Calculated properties

crystal, space group, system, functional, result
RuPt2NiAl4 intermetallic, "I4/mmm, tetragonal", "neutral Ru-on-Al antisite defect (Ru(Al)), relative to the pure elements, supercell of 32 atoms", MACE-MPA-0 (machine-learned potential), E_form 2.3 eV
CaPtAl, P-62m, "(10-10) surface, 5.9 Å film", r²SCAN, mean distance to the closest neighbouring atom 2.690 Å; height difference between the highest and lowest nuclei in the film 5.030 Å; closest atom–atom distance 2.537 Å